Simulation summary

Task: estimate the HSE06+D3(BJ) result for Sr2NiO2Br2 (space group I4/mmm) (antiferromagnetic order between adjacent (110) planes) (remark: doubtful: the run may have ended in a false, metastable or unconverged electronic or spin state).
Answer: largest spin moment on one atom 0.000 μB

Task: estimate the PBEsol+DMFT result for Ca3NiMnO6 (space group R-3c) ((11-20)-plane biaxial strain: -1.2%) (remark: not the ground state).
Answer: largest lasting moment of a d shell in the paramagnet 2.924 μB and largest instantaneous moment of a d shell 3.120 μB